{"formula": "amorphous InGaZnO4 of low density (4.75 g/cm³)", "case": "O atom (bonded to 1 In, 1 Ga and 1 Zn at 1.83 to 2.14 Å), defect-free, quenched sample 4", "xc": "LAK on r²SCAN geometries", "remark": "such values missed their lab check; a learned potential made the glass", "quadrupole coupling C_Q of ¹⁷O [MHz]": 4.68}